- Na2Fe2Cl7 (P21): r2SCAN+U+rVV10 mean Bader basin volume (Na) 9.6 Å³, mean Bader basin volume (Fe) 11.9 Å³, mean Bader basin volume (Cl) 34.0 Å³
- Sc2ZrO (Cmmm): DFT (r2SCAN) mean Bader basin volume (Sc) 15.7 Å³, mean Bader basin volume (Zr) 28.6 Å³, mean Bader basin volume (O) 11.4 Å³
- Au3Ca4Ge (I4/mmm, No. 139): DFT (r2SCAN) mean Bader basin volume (Ca) 13.8 Å³, mean Bader basin volume (Au) 33.2 Å³, mean Bader basin volume (Ge) 33.6 Å³
- Ag4RbCl7 (Immm, No. 71): r2SCAN+rVV10 mean Bader basin volume (Rb) 28.9 Å³, mean Bader basin volume (Ag) 16.9 Å³, mean Bader basin volume (Cl) 26.9 Å³
- Nd4N2Se3 (C2/c, No. 15): DFT (r2SCAN) mean Bader basin volume (Nd) 19.9 Å³, mean Bader basin volume (N) 17.2 Å³, mean Bader basin volume (Se) 34.5 Å³
- Pt7MgSb2 (I4/mmm, No. 139): DFT (r2SCAN) mean Bader basin volume (Mg) 5.0 Å³, mean Bader basin volume (Pt) 19.8 Å³, mean Bader basin volume (Sb) 16.8 Å³
- SrCa2HgF8 (Pmmm): DFT (r2SCAN) mean Bader basin volume (Sr) 15.8 Å³, mean Bader basin volume (Ca) 11.6 Å³, mean Bader basin volume (Hg) 17.4 Å³, mean Bader basin volume (F) 14.4 Å³
- CaMg5Ga2 (Immm): DFT (r2SCAN) mean Bader basin volume (Ca) 17.0 Å³, mean Bader basin volume (Mg) 12.1 Å³, mean Bader basin volume (Ga) 53.5 Å³
- Al4ZnCu8 (Pmm2, No. 25): DFT (r2SCAN) mean Bader basin volume (Cu) 15.0 Å³, mean Bader basin volume (Zn) 15.8 Å³, mean Bader basin volume (Al) 8.2 Å³
- Pt8Ca3Ge (R3m, No. 160): DFT (r2SCAN) mean Bader basin volume (Ca) 12.7 Å³, mean Bader basin volume (Pt) 20.9 Å³, mean Bader basin volume (Ge) 18.4 Å³
- KSb2PO12S2 (P-1, No. 2): DFT (r2SCAN) mean Bader basin volume (K) 20.6 Å³, mean Bader basin volume (Sb) 17.6 Å³, mean Bader basin volume (P) 2.7 Å³, mean Bader basin volume (S) 3.6 Å³, mean Bader basin volume (O) 15.8 Å³
- PtFeP (P4/nmm, No. 129): DFT (r2SCAN) mean Bader basin volume (Fe) 9.4 Å³, mean Bader basin volume (Pt) 17.3 Å³, mean Bader basin volume (P) 12.6 Å³
- Sc3ZrN4 (Cmmm): DFT (r2SCAN) mean Bader basin volume (Sc) 8.8 Å³, mean Bader basin volume (Zr) 10.9 Å³, mean Bader basin volume (N) 13.7 Å³
- Zn2Rh3Nb (Cmmm, No. 65): DFT (r2SCAN) mean Bader basin volume (Nb) 12.1 Å³, mean Bader basin volume (Rh) 17.0 Å³, mean Bader basin volume (Zn) 11.2 Å³
- Al6Ga2Hf (C2/m, No. 12): DFT (r2SCAN) mean Bader basin volume (Hf) 16.4 Å³, mean Bader basin volume (Ga) 20.1 Å³, mean Bader basin volume (Al) 15.6 Å³
- PtLa2O2 (I4/mmm, No. 139): DFT (r2SCAN) mean Bader basin volume (La) 19.6 Å³, mean Bader basin volume (Pt) 35.2 Å³, mean Bader basin volume (O) 12.9 Å³
- InMgNaCl6 (P-31c, No. 163): r2SCAN+rVV10 mean Bader basin volume (Na) 9.4 Å³, mean Bader basin volume (Mg) 5.5 Å³, mean Bader basin volume (In) 13.4 Å³, mean Bader basin volume (Cl) 31.2 Å³
- PdP4 (P2_1/c, No. 14): DFT (r2SCAN) mean Bader basin volume (Pd) 16.8 Å³, mean Bader basin volume (P) 17.0 Å³
- ZnNi4Y (Cmmm, No. 65): DFT (r2SCAN) mean Bader basin volume (Y) 14.4 Å³, mean Bader basin volume (Ni) 13.6 Å³, mean Bader basin volume (Zn) 13.5 Å³
- UBaRbBr6 (P-31c, No. 163): r2SCAN+U mean Bader basin volume (Rb) 30.8 Å³, mean Bader basin volume (Ba) 29.2 Å³, mean Bader basin volume (U) 22.9 Å³, mean Bader basin volume (Br) 46.4 Å³
- SrH4S3O12 (P-1, No. 2): r2SCAN+rVV10 mean Bader basin volume (Sr) 16.2 Å³, mean Bader basin volume (H) 1.3 Å³, mean Bader basin volume (S) 3.5 Å³, mean Bader basin volume (O) 16.5 Å³
- PaCoP (P-3m1): DFT (r2SCAN) mean Bader basin volume (Pa) 19.4 Å³, mean Bader basin volume (Co) 13.1 Å³, mean Bader basin volume (P) 16.9 Å³
- Ca2Mg12Al7 (P-3): DFT (r2SCAN) mean Bader basin volume (Ca) 15.3 Å³, mean Bader basin volume (Mg) 8.6 Å³, mean Bader basin volume (Al) 45.7 Å³
- Pt9Mg2Sc (P4/mmm, No. 123): DFT (r2SCAN) mean Bader basin volume (Sc) 9.0 Å³, mean Bader basin volume (Mg) 4.9 Å³, mean Bader basin volume (Pt) 18.4 Å³
- Cs8At3Cl4 (C2/m, No. 12): r2SCAN+rVV10 mean Bader basin volume (Cs) 45.7 Å³, mean Bader basin volume (At) 66.4 Å³, mean Bader basin volume (Cl) 44.9 Å³
- NpB3F12 (P6_3/m, No. 176): r2SCAN+U mean Bader basin volume (Np) 17.6 Å³, mean Bader basin volume (B) 1.0 Å³, mean Bader basin volume (F) 14.7 Å³
- Ag3MgSr2 (Cm, No. 8): DFT (r2SCAN) mean Bader basin volume (Sr) 21.6 Å³, mean Bader basin volume (Mg) 13.6 Å³, mean Bader basin volume (Ag) 34.4 Å³
- BaLaTe4 (C2/m): r2SCAN+rVV10 mean Bader basin volume (Ba) 28.0 Å³, mean Bader basin volume (La) 22.7 Å³, mean Bader basin volume (Te) 41.3 Å³
- InPbTlF6 (Imma, No. 74): DFT (r2SCAN) mean Bader basin volume (Tl) 33.5 Å³, mean Bader basin volume (Pb) 21.3 Å³, mean Bader basin volume (In) 11.3 Å³, mean Bader basin volume (F) 16.4 Å³
- NdOBr (neodymium oxybromide) (P4/nmm, No. 129): DFT (r2SCAN) mean Bader basin volume (Nd) 17.9 Å³, mean Bader basin volume (O) 12.8 Å³, mean Bader basin volume (Br) 35.2 Å³
- MnTl2CsBr6 (P2_1/c, No. 14): r2SCAN+U+rVV10 mean Bader basin volume (Cs) 40.4 Å³, mean Bader basin volume (Tl) 33.2 Å³, mean Bader basin volume (Mn) 10.9 Å³, mean Bader basin volume (Br) 36.6 Å³
- SnAu5Ag (C2/c, No. 15): DFT (r2SCAN) mean Bader basin volume (Ag) 17.2 Å³, mean Bader basin volume (Au) 19.5 Å³, mean Bader basin volume (Sn) 17.4 Å³